Simulation summary

| crystal | case | method | remark | d$_{SAM}$ (top uncoated-surface atom to top adsorbate atom, excl. H) [Å] |
|---|---|---|---|---|
| bare hexagonal La2O3(0001) | ordered monolayer of the phosphonic acid C12H27O3P (R-PO(OH)2 → RPO3H* + H*, R = dodecyl, H* on a surface anion), 2.99 molecules per nm², 2 per cell | rev-vdW-DF2 | this kind of calculation missed its lab check; protons moved, so the layer isn't quite the equation's product; includes a rearrangement of the surface | 10.8 |